Simulation summary

protonolysis reaction RhCl₃(g) + CH₃CH₂OH(g) → Rh(CH₃CH₂O)Cl₂(g) + HCl(g) by collision-limit rate theory on PBE0-D3(BJ)//ωB97X-D3(BJ) (remark: the same calculation in ωB97M-V missed its lab check on rates; no saddle was found, and the real rate may be far lower; a ground state's spin is unsure) -> upper bound on log10 k_HPL at 100 °C (k in cm³/molecule/s) -11.6, upper bound on log10 k_HPL at 200 °C (k in cm³/molecule/s) -11.3, upper bound on log10 k_HPL at 300 °C (k in cm³/molecule/s) -11.1, upper bound on log10 k_HPL at 400 °C (k in cm³/molecule/s) -11.0